CaMo2O(PO4)2 (space group Pnma) / r²SCAN+U shifted to the HSE06 gap / refractive index at long wavelengths 1.86 / electronic permittivity 3.47 / refractive index at 589 nm 1.90 / birefringence at long wavelengths 0.044 / birefringence at 589 nm 0.043 / Abbe number 28
KCeCr2O8 (space group P-3m1) / r²SCAN+U shifted to the HSE06 gap / refractive index at long wavelengths 1.86 / electronic permittivity 3.46 / refractive index at 589 nm 1.93 / birefringence at long wavelengths 0.045 / birefringence at 589 nm 0.080 / onset of direct absorption at 1 per μm 2.02 eV
ordered KNaTe0.5S0.5 (space group P4mm) / r²SCAN+rVV10 shifted to the HSE06 gap / refractive index at long wavelengths 1.96 / electronic permittivity 3.83 / refractive index at 589 nm 2.06 / birefringence at long wavelengths 0.035 / birefringence at 589 nm 0.041 / Abbe number 12
Na3Mg2UTe6 (space group C2/m) / r²SCAN+rVV10 shifted to the HSE06 gap / refractive index at long wavelengths 2.85 / electronic permittivity 8.11 / refractive index at 589 nm 3.03 / birefringence at long wavelengths 0.256 / birefringence at 589 nm 0.578 / onset of direct absorption at 1 per μm 1.39 eV
Rb2ThUN4 (space group P2/m) / r²SCAN shifted to the HSE06 gap + spin-orbit coupling / refractive index at long wavelengths 2.42 / electronic permittivity 5.86 / refractive index at 589 nm 2.64 / birefringence at long wavelengths 0.423 / birefringence at 589 nm 0.571 / onset of direct absorption at 1 per μm 2.34 eV
Rb2NaIrCl6 (space group P-3m1) / r²SCAN+rVV10 shifted to the HSE06 gap / refractive index at long wavelengths 1.76 / electronic permittivity 3.08 / refractive index at 589 nm 1.79 / birefringence at long wavelengths 0.003 / birefringence at 589 nm 0.003 / Abbe number 33
RbPuTe2 (space group P6_3/mmc) / r²SCAN+rVV10 shifted to the HSE06 gap / refractive index at long wavelengths 2.40 / electronic permittivity 5.75 / refractive index at 589 nm 2.78 / birefringence at long wavelengths 0.247 / birefringence at 589 nm 0.584 / onset of direct absorption at 1 per μm 2.13 eV
CrPSe3 (space group P2_1/m) / r²SCAN+rVV10 shifted to the HSE06 gap / refractive index at long wavelengths 3.47 / electronic permittivity 12.0 / refractive index at 589 nm 3.68 / birefringence at long wavelengths 1.120 / birefringence at 589 nm 1.166 / onset of direct absorption at 1 per μm 1.07 eV